Simulation summary

Ca3In2O6 [I4/mmm] by vdW-DF2 (remark: without LO-TO splitting) → highest phonon wavenumber at q = 0 (without LO–TO splitting) 644 cm⁻¹
GeC<sub>2</sub>N<sub>2</sub>S<sub>2</sub> [P-1, #2] by r²SCAN+rVV10 (remark: without LO-TO splitting) → highest phonon wavenumber at q = 0 (without LO–TO splitting) 2117 cm⁻¹